crystal  case  theory  remark  valence band maximum below the vacuum level [eV]
YLaGeI2  ultrathin sheet, biaxial in-plane strain ε = +0.75%  PBE  doubtful  4.87
Bi2Sb2SeTe5  ultrathin sheet, +1.5% uniaxial strain along the shortest lattice vector  RPBE  -  5.12